At the r²SCAN level, Ta8Ge5 (space group R-3m) shows a length of lattice vector a of 5.597 angstrom and a lattice parameter c of 25.82 angstrom.

According to r²SCAN, Sn on the Ga site (Sn_{Ga}) (next to 6 Cr, 4 Ga and 4 Mn) in Cr3MnGa2 (space group P4mm) (1 out of 8) has a length of lattice vector a of 2.929 angstrom, a lattice parameter c of 8.583 angstrom, a mean dopant-site bond length (CN = 14) of 2.739 angstrom and a relative variation of the volume per atom of 2.065 %.

At the r²SCAN level, Al substituting for Zn (site 1 of 3) in CdZnTe2 (space group P1) (1 in 6) shows a length of lattice vector a of 4.568 angstrom, a b-axis length of 7.303 angstrom, a lattice parameter c of 11.79 angstrom, a mean dopant-site bond length (CN = 4) of 2.692 angstrom and a relative variation of the volume per atom of 1.190 %.

According to GGA-PBEsol, Nb on the vanadium site (Nb_{V}) in CaV2O6 (space group C2/m) (1 out of 6) has a length of lattice vector a of 10.70 angstrom, a b-axis length of 3.643 angstrom, a lattice parameter c of 7.232 angstrom, a mean dopant-site bond length (CN = 5) of 1.929 angstrom and a relative variation of the volume per atom of 2.458 %.

At the GGA-PBEsol level, rocksalt PbTe (space group Fm-3m) shows a length of lattice vector a of 6.445 angstrom. As measured, it has a = 6.452 Å (300 K).

At the HSE06 level, Te substituting for I in RaBiO2I (space group Cmcm) (1 in 8) shows a length of lattice vector a of 6.191 angstrom, a b-axis length of 14.99 angstrom, a lattice parameter c of 5.854 angstrom, a mean dopant-site bond length (CN = 21) of 4.172 angstrom and a relative variation of the volume per atom of 0.399 %.

According to r²SCAN, Si on the Au site (Si_{Au}) in NbAu2 (space group P6/mmm) (1 out of 18) has a length of lattice vector a of 4.632 angstrom, a lattice parameter c of 2.763 angstrom, a mean dopant-site bond length (CN = 11) of 2.831 angstrom and a relative variation of the volume per atom of -0.565 %.

At the GGA-PBEsol level, Ru on the In site (Ru_{In}) (6-fold site) in In3S4 (space group I41/amd) (1 out of 12) shows a length of lattice vector a of 7.663 angstrom, a lattice parameter c of 10.84 angstrom, a mean dopant-site bond length (CN = 6) of 2.348 angstrom and a relative variation of the volume per atom of -4.076 %.

According to r²SCAN, Sc on the vanadium site (Sc_{V}) (12-fold site) in V3B2 (space group P4/mbm) (1 out of 18) has a length of lattice vector a of 5.748 angstrom, a lattice parameter c of 3.023 angstrom, a mean dopant-site bond length (CN = 12) of 2.560 angstrom and a relative variation of the volume per atom of 2.220 %.

According to HSE06, Cs2InCrI6 (space group Fm-3m) (remark: not the ground state) has a length of lattice vector a of 12.09 angstrom, a density of 4.489 g cm⁻³, an average nearest-neighbor distance of 3.119 angstrom and a shortest interatomic distance of 2.764 angstrom.

At the r²SCAN level, As substituting for Al (11-fold site) in delta-Pd2Al3 (space group P-3m1) (1 in 27) shows a length of lattice vector a of 4.226 angstrom, a lattice parameter c of 5.156 angstrom, a mean dopant-site bond length (CN = 11) of 2.839 angstrom and a relative variation of the volume per atom of 0.307 %.

According to r²SCAN, HfZr5Al6 (space group Imm2) (dopants close together) has a length of lattice vector a of 8.545 angstrom, a b-axis length of 10.05 angstrom, a lattice parameter c of 10.89 angstrom and a minimum Hf–Hf separation of 3.305 angstrom.